{"formula": "bare Cu(111)", "case": "reaction CoCp(CO)2 → Co(C5H5)(CO)* + CO* (CoCp(CO)2 = dicarbonyl(cyclopentadienyl)cobalt), 0.88 nm² cell", "xc": "optB88-vdW//r2SCAN+rVV10", "remark": "r2SCAN+rVV10 missed its lab check on barriers; a structure isn't fully relaxed", "barrier height measured from the adsorbed state [eV]": 0.32, "saddle-point energy relative to the isolated reactants [eV]": -0.64}
{"formula": "α-cristobalite SiO2(101) with 4.9 single silanols per nm²", "case": "reaction O-H* + HfCp(NMe2)3 → O-Hf(C5H5)(NMe2)2* + HNMe2 (HfCp(NMe2)3 = (cyclopentadienyl)tris(dimethylamido)hafnium), 1.63 nm² cell, gas at 10 Pa", "xc": "transition-state theory on rev-vdW-DF2//r2SCAN+rVV10", "remark": "this method missed its lab check on sticking probabilities; a lower path may exist", "log10 of the site-normalized net reaction rate in s⁻¹ at 150 °C, with competing channels neglected": 4.1, "log10 of the site-normalized net reaction rate in s⁻¹ at 250 °C, with competing channels neglected": 4.1, "log10 of the site-normalized net reaction rate in s⁻¹ at 350 °C, with competing channels neglected": 3.8, "log10 of the site-normalized net reaction rate in s⁻¹ at 450 °C, with competing channels neglected": 3.2}
{"formula": "TiN(100) (clean surface)", "case": "reaction Ru(tmm)(CO)3 → Ru(tmm)(CO)2* + CO* (Ru(tmm)(CO)3 = tricarbonyl(trimethylenemethane)ruthenium) at a full inhibitor layer of pinacolborane (bound by HBpin → HBpin*; 2.2 per nm²), 1.78 nm² surface unit cell, gas-phase pressure of 10 Pa", "xc": "transition-state theory on rev-vdW-DF2//r2SCAN+rVV10", "remark": "not checked against measurements; from a constrained structure, not a true saddle; the product can fall back, so it assumes a further step that takes 1 s; with estimated vibrations", "log10 of the site-normalized net reaction rate in s⁻¹ at 150 °C, with competing channels neglected": -21.6, "log10 of the site-normalized net reaction rate in s⁻¹ at 250 °C, with competing channels neglected": -20.0, "log10 of the site-normalized net reaction rate in s⁻¹ at 350 °C, with competing channels neglected": -19.0}
{"formula": "bare Ru(0001) slab", "case": "HfCl4 adsorbed on a full inhibitor layer of acetone (bound by acetone → C3H5O* + ½ H2; 4.4 per nm²), less one molecule per cell,, 1.57 nm² surface unit cell, gas-phase pressure of 10 Pa", "xc": "transition-state theory on optB88-vdW//r2SCAN+rVV10", "remark": "not checked against measurements; with estimated vibrations", "log10 θ_mol,eq (fractional, non-reactive) at 250 °C": -0.6}
{"formula": "bare W(110) slab", "case": "reaction MoCl5 → MoCl4* + Cl* at a full inhibitor layer of FC6H4NH2 (bound by FC6H4NH2 → C6H5NF* + ½ H2; 2.7 per nm²), less one molecule per cell,, 1.48 nm² surface unit cell, gas-phase pressure of 10 Pa", "xc": "transition-state theory on optB88-vdW//r2SCAN+rVV10", "remark": "not checked against measurements; the inhibitors move aside, over an unknown barrier; with estimated vibrations", "Arrhenius activation energy referenced to the adsorbed state at 400 °C [eV]": 0.29, "log10 of the forward rate constant from the adsorbed state (s⁻¹) at 400 °C": 11.0, "log10 of the back-reaction rate constant in s⁻¹ at 400 °C": 2.9, "lg of the reactive collision probability at the surface at 400 °C": 0.0}
{"formula": "amorphous TiO₂ surface bearing 4.1 OH groups per nm²", "case": "reaction O-H* + HfCl4 → O-HfCl3* + HCl at a full inhibitor layer of trimethoxy(propyl)silane (bound by Si(nPr)(OMe)3 + H* → SiC5H13O2* + CH4O; 2.0 per nm²), 1.46 nm² surface unit cell, gas-phase pressure of 10 Pa", "xc": "transition-state theory on ωB97M-V//r2SCAN+rVV10", "remark": "not checked against measurements; from a constrained structure, not a true saddle; one patch of a glass that a learned potential made; the rate leaves out the wait in a deeper state, so may be far too fast; the top may be a constrained point on the way into the layer; with estimated vibrations", "log10 of the site-normalized net reaction rate in s⁻¹ at 350 °C, with competing channels neglected": 4.0}
{"formula": "amorphous HfO₂ surface bearing 6.7 OH groups per nm²", "case": "reaction C7H5O2* + H* → PhCOOH at a full inhibitor layer of benzoic acid (bound by PhCOOH + OH* → C7H5O2* + H2O; 5.0 per nm²), simulation cell cross-section 1.19 nm²", "xc": "transition-state theory on r2SCAN+rVV10", "remark": "this method missed its lab check on layers' densities and losses; one patch of a glass that a learned potential made", "log10 of the desorption rate constant of the gaseous product in s⁻¹ at 250 °C": 8.8}
{"formula": "bare Co(0001) slab", "case": "reaction Ru(acac)3 → Ru(acac)2* + acac* (Ru(acac)3 = tris(acetylacetonato)ruthenium), simulation cell cross-section 1.47 nm²", "xc": "optB88-vdW//r2SCAN+rVV10", "remark": "r2SCAN+rVV10 missed its lab check on barriers; from a constrained structure, not a true saddle", "saddle-point energy relative to the isolated reactants [eV]": -1.90}
{"formula": "disordered RuO₂ adlayer on Ru(0001) with surface OH coverage of 3.8 per nm² (model of native RuOx on Ru)", "case": "reaction [C4H9S]* + HfCl4 → Cl* + [C4H9S]HfCl3 at a full inhibitor layer of butanethiol (bound by BuSH + OH* → C4H9S* + H2O; 3.8 per nm²), less one molecule per cell,, simulation cell cross-section 1.57 nm²", "xc": "optB88-vdW//r2SCAN+rVV10", "remark": "not checked against measurements; from a constrained structure, not a true saddle; its electronic state is in doubt; one patch of a glass that a learned potential made; the reference layer relaxed to a lower form", "saddle-point energy relative to the isolated reactants [eV]": -1.09, "barrier height measured from the adsorbed state [eV]": 0.49}
{"formula": "bare cubic TaN(100), distorted", "case": "MoCl5 adsorbed on a full inhibitor layer of bis(dimethylamino)dimethylsilane (bound by SiMe2(NMe2)2 → SiC4H12N* + C2H6N*; 1.3 per nm²), less one molecule per cell,, simulation cell cross-section 1.54 nm²", "xc": "r2SCAN+rVV10", "remark": "not checked against measurements; its electronic state is in doubt; the ideal slab's distortion is peculiar to this cell", "energy of molecular adsorption, with negative values meaning bound [eV]": -8.40}
{"formula": "AlN(0001), with NH2 on three in four of the top Al atoms and NH3 on the rest, carrying the product of N-H* + MoO2(acac)2 → N-MoO(OH)(acac)2*", "case": "reaction MoO(OH)(acac)2* + H2 → (MoO(OH)(acac)2·H2)* (with its H-H bond parted), 1.00 nm² cell", "xc": "r2SCAN+rVV10", "remark": "the polar slab has an unscreened field; the precursor's own reaction is doubtful; the reference surface relaxed to a lower form", "H-O distance at the transition state (a bond that the reaction forms, shorter of two) [Å]": 1.21, "H-O distance at the transition state (a bond that the reaction forms, longer of two) [Å]": 1.35, "H-H distance at the transition state, for a bond that the reaction breaks [Å]": 1.10, "lower bound on the magnitude of the imaginary vibrational frequency at the transition state [cm-1]": 1510}
{"formula": "amorphous Al2O3 with 7.2 OH per nm²", "case": "reaction O-[C6H12BO2]* + MoO2Cl2 → O-MoOCl2(O[C6H12BO2])* at a full inhibitor layer of pinacolborane (bound by HBpin + H* → BC6H12O2* + H2; 2.7 per nm²), less one molecule per cell,, 1.11 nm² cell, gas at 10 Pa", "xc": "transition-state theory on HSE06-D3(BJ)//r2SCAN+rVV10", "remark": "not checked against measurements; one patch of a glass that a learned potential made; the product can fall back, so it assumes a further step that takes 1 s; the slab has a lower form; with estimated vibrations", "log10 of the site-normalized net reaction rate in s⁻¹ at 250 °C, with competing channels neglected": -12.8, "log10 of the site-normalized net reaction rate in s⁻¹ at 400 °C, with competing channels neglected": -12.0, "log10 of the site-normalized net reaction rate in s⁻¹ at 550 °C, with competing channels neglected": -12.5}
{"formula": "Mo(110)-(2×1)-O (0.5 ML, threefold hollow sites)", "case": "reaction [C4H9S]* + MoO2Cl2 → Cl* + [C4H9S]MoO2Cl at a full inhibitor layer of butanethiol (bound by BuSH → C4H9S* + ½ H2; 5.0 per nm²), 1.82 nm² surface unit cell, gas-phase pressure of 10 Pa", "xc": "transition-state theory on optB88-vdW//r2SCAN+rVV10", "remark": "not checked against measurements; from a constrained structure, not a true saddle; the separated products may be too high; the top may be a constrained point on the way into the layer; with estimated vibrations", "log10 of the site-normalized net reaction rate in s⁻¹ at 250 °C, with competing channels neglected": -8.6, "log10 of the site-normalized net reaction rate in s⁻¹ at 400 °C, with competing channels neglected": -6.8, "log10 of the site-normalized net reaction rate in s⁻¹ at 550 °C, with competing channels neglected": -5.6}
{"formula": "H-terminated Si₀.₅Ge₀.₅(100)-(2×1) (one H per dimer atom)", "case": "reaction Ge-H* + RuO4 → Ge-(RuO4·H)*, 1.22 nm² surface unit cell, gas-phase pressure of 10 Pa", "xc": "transition-state theory on rev-vdW-DF2//r2SCAN+rVV10", "remark": "this method missed its lab check on sticking probabilities; a lower, reacted state exists; one random arrangement of the alloy; with estimated vibrations", "log10 of the site-normalized net reaction rate in s⁻¹ at 150 °C, with competing channels neglected": 4.2, "log10 of the site-normalized net reaction rate in s⁻¹ at 250 °C, with competing channels neglected": 3.8, "log10 of the site-normalized net reaction rate in s⁻¹ at 350 °C, with competing channels neglected": 3.4, "log10 of the site-normalized net reaction rate in s⁻¹ at 450 °C, with competing channels neglected": 2.0}
{"formula": "a-Si₂N₂O surface with 1.7 NH₂ nm⁻², 3.4 OH nm⁻² and 3.4 NH nm⁻²", "case": "tricarbonyl(2,3-dimethylbutadiene)ruthenium adsorbed, simulation cell cross-section 1.18 nm²", "xc": "transition-state theory on optB88-vdW//r2SCAN+rVV10", "remark": "not checked against measurements; one patch of a glass that a learned potential made; the slab has a lower form", "Arrhenius parameter Ea of molecular desorption at 250 °C [eV]": 0.87, "log10(k_des/s⁻¹) for molecular desorption at 150 °C": 8.2, "log10(k_des/s⁻¹) for molecular desorption at 250 °C": 10.3, "log10(k_des/s⁻¹) for molecular desorption at 350 °C": 11.6, "log10(k_des/s⁻¹) for molecular desorption at 450 °C": 12.5}
{"formula": "(0001) surface of β-Si₃N₄ bearing 6.0 Si-H bonds and 6.0 NH groups per square nanometer", "case": "reaction Si-H* + MoCl5 → Si-MoCl4* + HCl, simulation cell cross-section 1.50 nm²", "xc": "r2SCAN+rVV10", "remark": "not checked against measurements", "reaction energy including product desorption, relative to the separated reactants [eV]": 0.32}
{"formula": "bare Pt(111) slab", "case": "reaction C4H9S* + H2 → BuSH + H* at a full inhibitor layer of butanethiol (bound by BuSH → C4H9S* + ½ H2; 5.4 per nm²), simulation cell cross-section 1.67 nm²", "xc": "optB88-vdW//r2SCAN+rVV10", "remark": "r2SCAN+rVV10 missed its lab check on layers' densities and losses; the reference surface relaxed to a lower form", "ΔE, separated reactants → adsorbed products [eV]": 0.57, "reaction energy including product desorption, relative to the separated reactants [eV]": 1.22, "by-product desorption energy [eV]": 0.64}
{"formula": "model native oxide of Mo: a-MoO₃, 4.1 OH nm⁻²", "case": "reaction O-H* + MoO2Cl2 → O-MoO2Cl* + HCl at a full inhibitor layer of bis(dimethylamino)dimethylsilane (bound by SiMe2(NMe2)2 + H* → SiC4H12N* + C2H7N; 2.0 per nm²), 1.46 nm² surface unit cell, gas-phase pressure of 10 Pa", "xc": "transition-state theory on HSE06-D3(BJ)//r2SCAN+rVV10", "remark": "not checked against measurements; from a constrained structure, not a true saddle; one patch of a glass that a learned potential made; with estimated vibrations", "log10 of the site-normalized net reaction rate in s⁻¹ at 250 °C, with competing channels neglected": -3.6, "log10 of the site-normalized net reaction rate in s⁻¹ at 400 °C, with competing channels neglected": -3.0, "log10 of the site-normalized net reaction rate in s⁻¹ at 550 °C, with competing channels neglected": -2.6}
{"formula": "2×1 reconstruction of Ge(100) saturated with one H per dimer atom, compared against amorphous SiO₂ carrying 4.1 OH per nm²", "case": "initial uptake of tricarbonyl(trimethylenemethane)ruthenium with no inhibitor, precursor partial pressure 10 Pa", "xc": "transition-state theory on rev-vdW-DF2//r2SCAN+rVV10 (no better than guessing on published processes)", "remark": "this method missed its lab check on sticking probabilities; first steps on ideal surfaces, not a film's selectivity; one patch of a glass that a learned potential made; the reference surface relaxed to a lower form; the slab has a lower form; this approach missed its lab check on selectivity", "log10 of the uptake rate on H-terminated Ge normalized to that on SiO₂ at 150 °C": -6.2}